Computed values

When the gas-phase dissociative ionization e⁻ + GaMeBr2 → GaMeBr⁺ + Br + 2 e⁻ is calculated with ωB97M-V//ωB97X-D3(BJ) (remark: not checked against measurements), the thermochemical threshold energy at 0 K is 10.55 eV.
When an unsupported (111) nanosheet comprising 8 cationic layers of orthorhombic Pca21-HfO2 (P along [001], double-sided H2O adsorption (4 per face) with 1 H⁺ removed at P+ and re-adsorbed at P−, all per 45 Å² cell) is calculated with one-shot HSE06 on r2SCAN+rVV10 orbitals and geometries (remark: not checked against measurements; some molecules are loosely bound and turn easily; sensitive to the arrangement of H), the change in ionisation energy from the bare film (from the bulk band edge, mean of both faces) is -1.67 eV.
We ran r2SCAN-D4//ωB97X-D3(BJ) on the gas-phase dissociative electron attachment e⁻ + HfCl3(OiPr) → HfCl3⁻ + OiPr (remark: not checked against measurements) and found that its thermochemical threshold energy at 0 K is 4.20 eV.
When a near-interface V_O at the 4H-SiC(1-100)/SiO2 interface (0.3 Å into the amorphous SiO2 from interface 2, at a site bonded to 2 Si, Fermi level at the VBM of 4H-SiC, against O2 molecules) is calculated with HISS (remark: one site in one model; not checked against measurements), the formation energy (charge +2) is 4.86 eV, the formation energy (charge +1) is 5.46 eV and the formation energy (charge 0) is 5.85 eV.
When a freestanding (001) film of orthorhombic TiO2 (brookite, space group Pbca) with a thickness of 6 cation layers (indexed with a = 9.2 Å, b = 5.4 Å, c = 5.1 Å, coverage of 3 H2O per 50 Å² on each surface) is calculated with r2SCAN+rVV10 (remark: not checked against measurements; these methods wrongly put other TiO2 phases below rutile), the energy relative to the bulk rutile (P42/mnm) phase and free H2O at 0 K is 7.4 meV per cation and the energy of the crystal that it was cut from relative to the bulk rutile (P42/mnm) phase is -15.8 meV per cation.
We ran r2SCAN+rVV10 on Ruddlesden-Popper Sr3Ti2O7 with Sr-site Ca substitution (x = 1/2 per formula unit) (P1, zero stress) (remark: not checked against measurements) and found that its effective coordination number of Ca is 7.3, its largest displacement of Ca from its ideal site is 0.16 Å, its mean bond length of Ti is 1.950 Å, its shortest bond of Ti is 1.908 Å, its effective coordination number of Ti is 6 and its largest displacement of Ti from its ideal site is 0.08 Å.
We ran DLPNO-CCSD(T)/CBS//B3LYP-D4 plus ωB97M-V/SMD solvation on the aqueous SiH(SiH3)2-H + H2O reaction (Si-H cleavage, Si cluster model) (in pure water, 4 extra waters treated explicitly, direct reaction without adduct formation, not the most favorable pathway found) (remark: this method missed its lab check) and found that its Gibbs energy barrier at 25 °C (largest rise from the reactants or any minimum reached first) is 145.2 kJ/mol.
When a C atom (in a molecule with no bond to the surface; bonded to 3 C) of intact adsorbed benzaldehyde on (101)-oriented α-cristobalite SiO2 with a single-silanol surface concentration of 4.9 × 10¹⁴ cm⁻² (at a coverage of 0.61/nm²) is calculated with PBEsol ΔSCF on r2SCAN+rVV10 geometries (remark: not checked against measurements), the core-level C 1s binding-energy shift (relative to C bonded to 3 C in gaseous benzaldehyde) is 0.00 eV.
When interstitial O in α-Al2O3 (R-3c) (net spin 1 μB at charge +1 and 0 μB at charge 0) is calculated with HSE06 hybrid DFT (remark: such values missed their lab check), the emission width at 0 K (electron capture at charge +1) is 0.51 eV.
We ran B2GP-PLYP-D3(BJ)//ωB97X-D3(BJ) on the gas-phase dissociative electron attachment e⁻ + ZnCl(hmds) → ZnCl + hmds⁻ (hmds: bis(trimethylsilyl)amido) (remark: not checked against measurements) and found that its thermochemical threshold energy at 0 K is 1.42 eV.
We ran r2SCAN (VASP) on substitutional Be on the Ga sublattice at an anti-phase boundary on (110) in GaAs (F-43m, No. 216) (after a lateral shift from the ideal structure, charge state -1) and found that its Bader charge of Be (on the site nearest the fault plane) is 1.5 e, its shortest Be-As distance (on the site nearest the fault plane) is 2.268 Å, its displacement of Be off its site (on the site nearest the fault plane) is 0.14 Å, its Bader charge of Be (far from the fault) is 1.5 e, its shortest Be-As distance (far from the fault) is 2.288 Å and its displacement of Be off its site (far from the fault) is 0.01 Å.
We ran HSE06 + one-dimensional multiphonon theory on interstitial H in hexagonal La2O3 (P-3m1) (net spin 0 μB at charge +1 and 1 μB at charge 0) (remark: one charge is never the lowest (negative U); from an extrapolated curve; near or past the s-wave limit, so it only shows fast capture; such values missed their lab check badly, and real capture can be far faster) and found that its direct multiphonon capture cross-section at 300 K (electron capture at charge +1) is 8.7e-14 cm², its direct multiphonon capture cross-section at 150 K (electron capture at charge +1) is 1.2e-13 cm², its direct multiphonon capture cross-section at 450 K (electron capture at charge +1) is 7.2e-14 cm², its direct multiphonon capture coefficient at 300 K (electron capture at charge +1) is 9.9e-07 cm³/s and its activation energy of the capture cross-section near 300 K (electron capture at charge +1) is -0.01 eV.
When cyclo-CCHCHCHCHCH adsorbed on Mo(321) is calculated with rev-vdW-DF2 (remark: this method missed its lab check), the formation energy (against CH4(g) and H2(g)) is 4.46 eV.
When the reaction Ti(NMe2)4 → C8H23N4Ti* + H* (by C-H scission; Ti(NMe2)4 = tetrakis(dimethylamido)titanium) on bare Cu(111) (0.88 nm² cell) is calculated with optB88-vdW//r2SCAN+rVV10 (remark: not checked against measurements), the reaction energy (from the separated reactants to the adsorbed products) is -0.47 eV.
We ran CCSD(T)//ωB97X-D3(BJ) on the polar dissociation of an isolated HC3N molecule to C2H⁺ and CN⁻ by electron impact (parent molecule: cyanoacetylene) (remark: not checked against measurements) and found that its thermochemical threshold energy at 0 K is 14.22 eV.
We ran HSE06 hybrid DFT on In on Si's site next to a vacancy of Si in diamond cubic Si (Fd-3m) (charge -2, spin 1/2, about C2h symmetry, nucleus: Si with 3 Si at 2.34 to 2.38 Å and 1 In at 2.81 Å, 3.76 Å from the atom with the most spin, mean of 2 alike) (remark: rough, as it's sensitive to the k-mesh; the isotropic part lacks core polarization) and found that its principal ²⁹Si hyperfine value (smallest in size) is 33.1 MHz, its principal ²⁹Si hyperfine value (middle in size) is 33.5 MHz and its principal ²⁹Si hyperfine value (largest in size) is 36.5 MHz.